- Ca4TlPb3 [P4/mmm]: r²SCAN B0 37 GPa
- NiGa [P6/mmm]: GGA-PBEsol B0 148 GPa
- RhBO3 [P6322]: r²SCAN B0 227 GPa
- NaLa6Pb [P4/mmm]: GGA-PBEsol B0 32 GPa